DFT results

| Formula | Space group | System | Method | Remark | Lowest principal value of the migration dipole tensor, P_saddle − ⟨P_ground⟩ with the ground state averaged over its orientations (positive when it dilates the lattice) [eV] | Second-largest eigenvalue of the migration dipole tensor P_sad − ⟨Pgs⟩, ground state averaged over its orientations, positive sign for dilation [eV] | Maximum eigenvalue of the elastic dipole difference P_saddle − ⟨Pgs⟩, with ⟨ ⟩ the average over orientations (positive = expansive) [eV] |
|---|---|---|---|---|---|---|---|
| cubic Y2O3 | Ia-3 | Al migration by the interstitial mechanism, path: the lowest for long-range travel, charge +3 | DFT-HSE06 | not checked against measurements | -12.5 | -1.3 | 0.6 |
| fluorite-type nickel disilicide | - | diffusion of interstitial oxygen, path: the lowest for long-range travel | DFT-PBEsol | not checked against measurements | -8.3 | -2.4 | 2.6 |
| hexagonal close-packed titanium | - | Vac(Ti)-mediated Mo(Ti) diffusion, path: the lowest for long-range travel | DFT-r2SCAN | a rival form or path lies close; the same calculation in PBEsol missed its lab check | -3.0 | -2.9 | 2.1 |
| cubic calcium difluoride | - | Vac(F)-mediated O(F) diffusion, path: the lowest for long-range travel, charge 0 | DFT-PBEsol | not checked against measurements | -4.2 | 1.0 | 4.4 |
| copper (Cu) | - | Vac(Cu)-mediated Mg(Cu) diffusion, path: the lowest for long-range travel | RPBE | the same calculation in PBEsol missed its lab check | -1.3 | 0.4 | 5.2 |
| fluorite-type cobalt disilicide | - | Vac(Si)-mediated As(Si) diffusion, path: the lowest for long-range travel | DFT-r2SCAN | a rival form or path lies close; not checked against measurements | -3.4 | -3.0 | 17.6 |
| diamond (carbon) | - | diffusion of interstitial silicon, path: the lowest for long-range travel, charge 0 | DFT-r2SCAN | a change of spin could lower the barrier; this method missed its lab check | -41.2 | 4.1 | 23.2 |
| elemental silicon (Si) | - | diffusion of interstitial calcium, path: the lowest for long-range travel, charge +2 | DFT-r2SCAN | this method missed its lab check | -9.7 | 8.0 | 8.0 |